Al5P3BiSb (space group R3m) (+5.4% shear strain between [1-100] and [0001]) was studied in PBEsol, where its near-Fermi-level density of states (DOS, window half-width ≈ 0.2 eV) equals 0.096 states/eV per atom, its total energy per atom referenced to zero strain equals 5.627 meV per atom and its shear stress component equals 1.317 GPa.